According to r2SCAN+rVV10//rev-vdW-DF2, the reaction cyclo[C(C(C)(CH3))CHCHC(CO)CHCH]* → cyclo[C(C(C)(CH3))CHCHC(C)CHCH]* + O* on Ru(10-11) (remark: not checked against measurements) has a surface reaction energy ΔE, each adsorbate in its own cell of -0.46 eV.
According to r2SCAN+rVV10//rev-vdW-DF2, SiBr2(ads) → SiBr(ads) + Br(ads) on Si-terminated tetragonal MoSi2(112) (remark: not checked against measurements; the surface itself rearranges) has a surface reaction energy ΔE, each adsorbate in its own cell of -0.35 eV.
At the rev-vdW-DF2 level, SiH(CH3)2* → SiHCH3* + CH3* on Ni(111) (remark: not checked against measurements) shows a surface reaction energy ΔE, each adsorbate in its own cell of -0.02 eV.
According to optB88-vdW//r2SCAN+rVV10, the reaction O-[C3H9Si]* + Ru(EtCp)2 → O-Ru(EtCp)* + [C3H9Si]EtCp (Ru(EtCp)2 = bis(ethylcyclopentadienyl)ruthenium) at a full inhibitor layer of (dimethylamino)trimethylsilane (bound by SiMe3(NMe2) + H* → SiC3H9* + C2H7N; 2.8 per nm²), less one molecule per cell, on amorphous SiO2 with 4.1 OH per nm² (1.45 nm² cell) (remark: not checked against measurements; one patch of a glass that a learned potential made; the separated products may be too high; the slab has a lower form) has a ΔE, separated reactants → separated products of 3.58 eV.
At the rev-vdW-DF2 level, the reaction Ti(N(CH3)2)3(Cp)* → Ti(N(CH3)2)3* + (Cp)* on Al-terminated Al3Ti(110) (remark: this method puts whole depositions too far uphill) shows a surface reaction energy ΔE, each adsorbate in its own cell of -0.91 eV.
At the r2SCAN+rVV10 level, the reaction TiCl2* → TiCl* + Cl* (further dissociation; following TiCl4 → TiCl3* + Cl* and then TiCl3* → TiCl2* + Cl*; the grafted Ti is bonded to four Mo of the surface) on pristine Mo(110) surface (1.12 nm² surface cell) (remark: not checked against measurements; the initial surface has a lower form) shows a ΔE_rxn of 0.12 eV and a reaction energy to the product at the most stable site found of 0.02 eV.
According to rev-vdW-DF2, dissociation of H from adsorbed SiH3OC(CF3)(CHC(CF3)(O)), leaving SiH2OC(CF3)(CHC(CF3)(O))* with H* also adsorbed, at Rh(211) (remark: not checked against measurements) has a surface reaction energy ΔE, each adsorbate in its own cell of -1.49 eV.
According to r2SCAN+rVV10//rev-vdW-DF2, scission of chemisorbed CH3NCH into adsorbed CH2NCH and adsorbed H on CsCl-type RuSi(110) with Ru/Si termination (remark: not checked against measurements) has a surface reaction energy ΔE, each adsorbate in its own cell of 0.64 eV.